[HISS+SOC] Hf2Ni2AlSb (I-42d): calculated minimum direct band gap = 0.534 eV, reciprocal of the direction-averaged inverse hole effective mass = 0.556 mₑ
[PBEsol+DMFT] WC-type NbN (P-6m2), Li_Nb, 1 in 18: largest long-lived d-shell local moment in the paramagnetic state = 0.107 μB, largest instantaneous d-shell magnetic moment = 1.579 μB
[HISS] Ti2MoAu (110) surface (Fm-3m), 6.7 Å film: calculated bandgap energy = 0.0 eV
[BEEF-vdW] InGa4AlN3As3 (P3): mean density of states in a window of roughly ±0.4 eV centred on E_F = 0.179 states/eV per atom, Ga5AlN3As3–In5AlN3As3 mixing energy (P31m endmembers as reference) = -71.56 meV/atom
[rVV10] V2O5 (P-1): length of lattice vector a = 4.282 Å, unit-cell parameter b = 6.621 Å, c = 6.724 Å
[DFT (PBEsol)] MgFe3C (Pm-3m): stiffness matrix element C44 = 93.46 GPa, largest single-site spin moment (m_max) = 1.425 μB, Poisson's ratio (Hill) = 0.273, longitudinal wave speed c_L in a polycrystal = 7.635 km s⁻¹, polycrystalline transverse sound velocity = 4.270 km s⁻¹, Debye characteristic temperature from elastic data = 640.6 K
[PET-OMAD-S (machine-learned potential)] Pd8Zn2P (P4/mmm), Cd_Zn, 1 in 8: ΔE_sub = 0.3 eV
[DFT (r2SCAN)] TaMoGe2Si2 (Amm2): mean density of states in a window of roughly ±0.4 eV centred on E_F = 0.272 states/eV per atom
[HISS] Ni3Cu (010) surface (C2/m), 7.4 Å film: calculated bandgap energy = 0.0 eV
[DFT (PBEsol)] MgVO3 (Cmcm) (remark: without LO-TO splitting): top zone-centre optical mode = 980 1/cm
[DFT (PBEsol)] CoSi4 (I4/mmm), Ge substituting for Si, 1 in 20: mean density of states in a window of roughly ±0.4 eV centred on E_F = 0.285 states/eV per atom
[optPBE-vdW] Au3Bi5Sb (P31m), (10-10) surface, 17.6 Å film: mean density of states in a window of roughly ±0.2 eV centred on E_F = 0.513 states/eV per atom